Simulation summary

* HfSnS3Se (P3m1, No. 156): PBE+D3(BJ) E_f -1.06 eV atom⁻¹
* NbTaCSi (R3m): SevenNet-l3i5 (machine-learned potential) E_f -0.57 eV atom⁻¹
* SnCl3 (P-31m, No. 162): rVV10 (remark: doubtful: it includes the strain energy of another functional's geometry) E_f -1.04 eV atom⁻¹
* LaGdO2Se (P3m1, No. 156): PBE E_f -3.09 eV atom⁻¹
* CuPdSn (I4/mmm, No. 139): r2SCAN (remark: doubtful: it includes the strain energy of another functional's geometry) E_f -0.25 eV atom⁻¹
* PbMgS2 (R-3m): PBEsol E_f -0.97 eV atom⁻¹
* Zn3Ge3P4Cl4 (Imm2, No. 44): PBEsol (remark: doubtful: it includes the strain energy of another functional's geometry) E_f -0.18 eV atom⁻¹
* KSbO2 (R-3m): PW91 (remark: doubtful: it includes the strain energy of another functional's geometry) E_f -1.25 eV atom⁻¹
* HfTi2Mo3N6 (P3m1, No. 156): SevenNet-l3i5 (machine-learned potential) (remark: doubtful: it relaxed to a cell whose proportions differ from the given one's by over 8%) E_f -0.95 eV atom⁻¹
* AgCuNiSn (R3m): LDA (remark: doubtful: it includes the strain energy of another functional's geometry) E_f 0.10 eV atom⁻¹
* Na6BiAs (P4/mmm, No. 123): MACE-MPA-0 (machine-learned potential) E_f -0.35 eV atom⁻¹
* InAl4P5 (R3m): PBE E_f -0.53 eV atom⁻¹